DFT results

Ge5Si5Sn4 (space group P1), neutral antisite Sn on the Ge sublattice (site 3 of 5), calculated in a cell of 28 atoms by PBE → density of states within about 0.4 eV of the Fermi energy 0.043 states/eV per atom
Ir (iridium) by revPBE → density of states within about 0.4 eV of the Fermi energy 0.868 states/eV per atom
N3TiVZr (space group P3m1) by rSCAN → density of states within about 0.4 eV of the Fermi energy 0.517 states/eV per atom
Ba3N (space group P-31m) by LDA → density of states within about 0.4 eV of the Fermi energy 0.661 states/eV per atom
W2MoSi6 (space group Fmmm) by PBEsol → density of states within about 0.4 eV of the Fermi energy 0.132 states/eV per atom
Hf2N4NbZr (space group Cmmm), Cl substitutional on N (next to 4 Hf, 1 Nb and 1 Zr), 1 of 16 replaced by r2SCAN → density of states within about 0.4 eV of the Fermi energy 0.311 states/eV per atom
HfNbCN (space group P3m1) by revPBE → density of states within about 0.4 eV of the Fermi energy 0.197 states/eV per atom
AgLiNbTaTe6 (space group Cm) by PBEsol → density of states within about 0.4 eV of the Fermi energy 0.258 states/eV per atom, E_mix (ref. LiAgTa2Te6 and LiAgNb2Te6, both C2/m) -0.288 meV/atom
AlB2-type zirconium diboride (space group P6/mmm) by MS2 → density of states within about 0.4 eV of the Fermi energy 0.095 states/eV per atom
PtRu (space group C2/m) by PBEsol → density of states within about 0.4 eV of the Fermi energy 1.304 states/eV per atom, direction-averaged ωp 6.344 eV, ρ0λ averaged over transport directions 5.280 10⁻¹⁶ Ω m²
AgSn2 (space group Fm-3m), neutral Ag vacancy, calculated in a cell of 24 atoms by PBEsol → density of states within about 0.4 eV of the Fermi energy 0.520 states/eV per atom
Zr2VN3 (space group P-3m1) by PBE (remark: doubtful) → density of states within about 0.4 eV of the Fermi energy 0.539 states/eV per atom
HfN3Zr2 (space group I4/mmm), neutral N vacancy (next to 4 Hf and 2 Zr), calculated in a cell of 30 atoms by PBE → density of states within about 0.4 eV of the Fermi energy 0.334 states/eV per atom
NbS4W (space group Pmmn), neutral W vacancy, calculated in a cell of 24 atoms by PBE+D3(BJ) → density of states within about 0.4 eV of the Fermi energy 0.460 states/eV per atom
AsNb4P3 (space group Pmm2) by PBE → density of states within about 0.4 eV of the Fermi energy 0.285 states/eV per atom
Cu7Zn (space group P2/m), neutral Cu vacancy (site 3 of 5), calculated in a cell of 32 atoms by r2SCAN+rVV10 → density of states within about 0.4 eV of the Fermi energy 0.295 states/eV per atom
CNNb4 (space group P21/m) by PBEsol → density of states within about 0.4 eV of the Fermi energy 0.435 states/eV per atom, shear modulus (VRH average) 119.6 GPa, Hill Young's modulus EH 308.3 GPa, ν (Hill average) 0.288, aggregate compressional wave velocity VP 7.059 km s⁻¹, transverse sound velocity vt of the polycrystalline aggregate 3.849 km s⁻¹
Cu6P5Sr2 (space group I4/mmm) by LDA → density of states within about 0.4 eV of the Fermi energy 0.219 states/eV per atom
Mn2P2PtRu (space group Pmn21), Co substitutional on Mn (3-fold site), 25% Co doping by revPBE → density of states within about 0.4 eV of the Fermi energy 0.465 states/eV per atom, spin polarization near EF -24.22 %, net spin magnetisation per cell 10.23 μB, largest on-site spin moment 3.106 μB
GePtSb2Te5 (space group P3m1), In substitutional on Ge, 1 of 4 replaced by rev-vdW-DF2 → density of states within about 0.4 eV of the Fermi energy 0.506 states/eV per atom
N2NbV (space group Pmm2), neutral antisite Nb on the vanadium sublattice, calculated in a cell of 32 atoms by PBEsol → density of states within about 0.4 eV of the Fermi energy 0.171 states/eV per atom
Al2CNZr4 (space group P-3m1) by PBEsol → density of states within about 0.4 eV of the Fermi energy 0.379 states/eV per atom
Cd3Ni3S4 (space group Pm), P substitutional on S (next to 1 Ni), 25% P doping by PBE → density of states within about 0.4 eV of the Fermi energy 0.494 states/eV per atom
C2NbSi (space group P63mc), neutral Nb vacancy, calculated in a cell of 32 atoms by LDA → density of states within about 0.4 eV of the Fermi energy 0.328 states/eV per atom
PbGe11 (space group P3m1) by r2SCAN (remark: doubtful) → density of states within about 0.4 eV of the Fermi energy 0.083 states/eV per atom
Se4TaW (space group P-6m2), I substitutional on Se (next to 3 W), 1 of 16 replaced by PBEsol → density of states within about 0.4 eV of the Fermi energy 0.339 states/eV per atom
B2Fe5Si (space group I4/mcm), Mn substitutional on Fe (4-fold site), 10% Mn doping by PBEsol → density of states within about 0.4 eV of the Fermi energy 0.939 states/eV per atom, spin polarization near EF -27.53 %, net spin magnetisation per cell 13.83 μB, largest on-site spin moment 1.745 μB
Al4Li5 (space group P-3m1), Pb substitutional on Al (next to 4 Al and 10 Li), 1 of 16 replaced by PBE → density of states within about 0.4 eV of the Fermi energy 0.172 states/eV per atom
C14 Co2Ta (space group P63/mmc), Fe substitutional on Co (site 2 of 2), 4.17% Fe doping by PBEsol → density of states within about 0.4 eV of the Fermi energy 1.371 states/eV per atom, spin polarization near EF -3.33 %, largest on-site spin moment 1.214 μB
CaCu5 (space group P6/mmm) by PBEsol → density of states within about 0.4 eV of the Fermi energy 0.408 states/eV per atom
AsIn5Sb4 (space group R3m) by PBE → density of states within about 0.4 eV of the Fermi energy 0.064 states/eV per atom
Co3NiSi8 (space group Fmmm), Fe substitutional on Co (site 2 of 2), 1 of 6 replaced by PBEsol → density of states within about 0.4 eV of the Fermi energy 0.332 states/eV per atom